DFT results

* tungsten (W), interstitial fluorine (F_i) diffusion, path: the lowest for long-range travel: DFT (PBEsol) migration barrier 0.36 eV
* tetragonal (P42/nmc) Hf0.5Zr0.5O2 with La on 6.25% of the cation sites, Ti on 3.12% of the cation sites and compensating vacancies on 1.56% of the O sites, stress-free, one quasi-random Zr15Hf14La2TiO63 cell: HSE06 on r²SCAN+rVV10 geometries (remark: not checked against measurements) computed band gap (counting any defect levels) 5.19 eV
* B2 LaTl, DFT-r2SCAN optimised crystal structure: HSE06 hybrid DFT mean Fermi velocity 7.55 ×10⁵ m/s
* unsupported (001) nanosheet comprising 6 cationic layers of orthorhombic Pca21-HfO2, polar axis c, 1×2 cell, with 2 × (OH⁻ added on the positive face and H⁺ added on the negative face), doped with 1 Al for Hf and 1 interstitial H per 52 Å² cell, dopants in the middle layers: LDA on r²SCAN+rVV10 geometries (remark: not checked against measurements; sensitive to the arrangement of H; its sign can depend on which middle layer the dopants took) change on doping in the vacuum-level step (polarization's positive face minus polarization's negative face) 0.08 eV
* GaN(0001)/Al0.25Ga0.75N heterostructure with Al0.25Ga0.75N pseudomorphic to GaN, IF2, GaN(000-1) N-face/Al0.25Ga0.75N: r2SCAN meta-GGA (remark: the alloy is an ordered stand-in; the same calculation in HSE06 missed its lab check) valence band offset (VBM of GaN less that of Al0.25Ga0.75N) 0.21 eV
* surface decomposition of Ta(CH3)* to Ta(CH2)* + H* on the Al termination of Al3Ta(110): optB88-vdW//rev-vdW-DF2 (remark: this method puts whole depositions too far uphill) reaction energy (each species adsorbed separately) 0.36 eV
* Langmuir–Hinshelwood step MoBr4* + AlH2* → AlH2Br* + MoBr3* on Mo(110): harmonic transition-state theory on rev-vdW-DF2 (remark: this method missed its lab check on barriers; the barrier may be far too high, as the path may not begin at the reactant's lowest pose; only an estimate, as no saddle converged; a reactant or product has no intact minimum) log10 of the forward rate constant in s⁻¹ (200 °C, per site at unit coverages) 8.7, log10 of the forward rate constant in s⁻¹ (300 °C, per site at unit coverages) 9.3, log10 of the forward rate constant in s⁻¹ (400 °C, per site at unit coverages) 9.8
* La-substituted rutile TiO2 with interstitial lithium (8-f.u. supercell, 2 La_Ti, 2 Li_i), lowest arrangement found, stress-free, space group Ima2: r²SCAN+rVV10 (remark: not checked against measurements) effective coordination number of La 5.8, largest displacement of La from its ideal site 0.13 Å, largest displacement of O from its ideal site 0.64 Å, mean bond length of Li 2.052 Å, shortest bond of Li 1.994 Å, effective coordination number of Li 5.2
* bare W(110) versus amorphous Si3N4 with 4.3 NH2 and 4.3 NH per nm², initial uptake of HfI4 after the inhibitor 3-hexyne (100 Pa; a layer with a one-molecule gap in each cell wherever it stays), precursor at 10 Pa: transition-state theory on optB88-vdW//r²SCAN+rVV10 (no better than guessing on published processes) (remark: r2SCAN+rVV10 missed its lab check on sticking probabilities; first steps on ideal surfaces, not a film's selectivity; one patch of a glass that a learned potential made; the slab has a lower form; this approach missed its lab check on selectivity; uptake on Si3N4 may be too high; uptake on W(110) may be too high) log10 of the uptake rate on W(110) over that on Si3N4 (150 °C) 0.0, log10 of the uptake rate on W(110) over that on Si3N4 (250 °C) -0.5
* AlH(CH3)2Cl* + Ti(CH3)Cl2* -> Al(CH3)2Cl* + TiH(CH3)Cl2* on Al-terminated Al3Ti (110): harmonic transition-state theory on optB88-vdW//rev-vdW-DF2 (remark: the same calculation in rev-vdW-DF2 missed its lab check on barriers; the program warned about an electronic state; only an estimate, as no saddle converged) log10 of the forward rate constant in s⁻¹ (200 °C, per site at unit coverages) 2.0, log10 of the forward rate constant in s⁻¹ (300 °C, per site at unit coverages) 3.8, log10 of the forward rate constant in s⁻¹ (400 °C, per site at unit coverages) 5.1
* gaseous CuH(vtms), name: hydrido(vinyltrimethylsilane)copper: ωB97X-D3(BJ) zero-point energy 4.400 eV
* splitting of surface-bound CO2 into surface-bound CO and one oxygen adatom on the nickel/silicon-terminated (010) face of NiSi (b the shortest axis, c the longest): RPBE//rev-vdW-DF2 (remark: not checked against measurements) reaction energy (each species adsorbed separately) -0.66 eV
* first transition state for Ga–Sb bond cleavage in GaCl2(H2O)-SbH2 (GaSb cluster model) by HBr in water, 3 further explicit waters, etchant at 1 mol/L, its parts already together, a path on which the metal first binds the new group; at this point: Ga-Br forms and Ga-O breaks: ωB97M-V/SMD//B3LYP-D4 Ga-Sb Wiberg bond order (bond to the leaving group) 0.99, intrinsic atomic orbital charge on the central Ga 0.54 e, intrinsic atomic orbital charge on the leaving Sb 0.21 e, Ga-Br Wiberg bond order (forming bond) 0.29
* InGaZnO4 (amorphous, 6.9 surface OH per nm²), In atom (bonded to 3 C, and to O of the surface) of intact adsorbed InEt3, θ = 0.86 nm⁻²: HSE06 ΔSCF on r²SCAN+rVV10 geometries (remark: its lab check passed, but had no case like this; one small patch, and a learned potential made the glass; the surface is metastable, as it has a lower form; its calibration, in a metal, may not carry over) core-level In 3d5/2 binding energy (from the vacuum level of the adsorbate-free surface, calibrated to one measured line) 448.40 eV
* nickel monoaluminide (NiAl) (space group Pm-3m, #221), (2 -1 1) surface, unreconstructed, vicinal to Al-ended (100), third lowest-energy edge termination in PBEsol at midway chemical potentials, whose least coordinated atom is Al with 4 neighbours, with 1 more Al atom per period than the crystal and its terraces would have: r²SCAN+rVV10 on rescaled PBEsol geometries (remark: not checked against measurements) surface energy (chemical potentials midway between the pure elements' limits) 3.09 J/m2
* α-quartz silica, fluorine–arsenic complex (F_O–As_Si), charge state -1, total spin 1/2, approximate point group C1: HSE06 hybrid DFT (remark: this charge is never the stable one) net spin on all the As atoms 0.69 electrons, net spin on all the F atoms 0.03 electrons, net spin on all the O atoms 0.27 electrons, net spin on all the Si atoms 0.01 electrons
* freestanding (001)-oriented antipolar Pbca ZrO2 thin film with a thickness of 6 cation layers, top and bottom surfaces each with 2 H2O added per 53 Å², Miller indices of the 10.1 × 5.3 × 5.1 Å cell: one-shot HSE06 on r²SCAN+rVV10 orbitals and geometries (remark: not checked against measurements) energy relative to the bulk monoclinic (P21/c) phase and free H2O at 0 K 172.6 meV per cation, energy of the crystal that it was cut from relative to the bulk monoclinic (P21/c) phase 54.5 meV per cation
* gaseous tris(acetylacetonato)iridium (Ir(acac)3), O atom (bonded to C and Ir; one of 6 alike), isolated, in vacuum: RPBE ΔSCF on r²SCAN+rVV10 geometries (remark: its lab check passed, but lacked some of these elements) core-level O 1s binding energy (from the vacuum level, calibrated to one measured line) 536.87 eV, core-level O 1s binding-energy shift (relative to O bonded to 2 H in gaseous H2O) -3.03 eV
* gallium nitride (GaN), iron substitutional on gallium (Fe_Ga), 1×10^20 uncharged defects per cm³, each with 5 unpaired electrons, mean over directions: r²SCAN + T-matrix and Boltzmann transport (remark: this method missed its lab check; leaves out scattering by the defect's spin or reorientation) lattice thermal conductivity at 200 K 350 W/(m K), lattice thermal conductivity at 400 K 158 W/(m K), lattice thermal conductivity at 600 K 101 W/(m K)
* [Ru(H2O)6]³⁺ + CH3S⁻ ⇌ [Ru(CH3S)(H2O)5]²⁺ + H2O in water, ligand, in any protonation state: methanethiolate: PBE0-D3(BJ)/SMD//B3LYP-D4 with no outer waters (remark: the same calculation in ωB97M-V/SMD missed its lab check; the method's mean absolute error on like measurements is 8.8 log units) log10 of the binding constant at 25 °C 39.2
* gas-phase EI fragmentation pathway CF2BrCF2Br + e⁻ → CF2BrCFBr + F⁺ + 2e⁻, parent molecule: 1,2-dibromotetrafluoroethane: ωB97M-V//ωB97X-D3(BJ) thermochemical threshold energy at 0 K 22.35 eV
* 4H-SiC (space group P63mc), Cu on Si's site, 4H polytype, charge -1, spin 1, on the hexagonal site of Si, about C3v symmetry, nucleus: Si with 4 C at 1.85 to 1.90 Å, 3.06 Å from the atom with the most spin, mean of 6 alike: HSE06 hybrid DFT (remark: not fully relaxed; the isotropic part lacks core polarization) isotropic ²⁹Si hyperfine coupling a 5.44 MHz, axial ²⁹Si hyperfine coupling b (A∥ = a + 2b) -0.62 MHz
* hydrolysis by H2O(l) of the Si–N linkage in hydrogen-rich nitride or polysilazane modeled as the SiH2(NH2)-NHSiH3 cluster, associative mechanism, in pure water, 3 extra water molecules treated explicitly: r²SCAN-D4/SMD//B3LYP-D4 (remark: this method missed its lab check) Gibbs energy of the reactant complex relative to the separated reactants (25 °C) 11.2 kJ/mol, Gibbs energy of the first transition state relative to the separated reactants (Si-O forms, 25 °C) 69.5 kJ/mol, Gibbs energy of the first intermediate relative to the separated reactants (adduct, 25 °C) -16.3 kJ/mol, Gibbs energy of the second transition state relative to the separated reactants (H transfer, 25 °C) 9.7 kJ/mol, Gibbs energy of the second intermediate relative to the separated reactants (adduct, 25 °C) 7.9 kJ/mol, Gibbs energy of the third intermediate relative to the separated reactants (adduct, 25 °C) -8.3 kJ/mol
* F on O's site in amorphous In-Ga-Zn oxide (In:Ga:Zn = 2:1:2), at an O site originally bonded to Zn at 2.03 Å, Zn at 2.08 Å, In at 2.11 Å, In at 2.25 Å: r2SCAN meta-GGA (remark: a learned potential made the glass; not checked against measurements; one site in one model; includes a lasting rearrangement of the glass; in a larger cell the conduction band may take its electrons) transition level below conduction band (+1/-1) -0.94 eV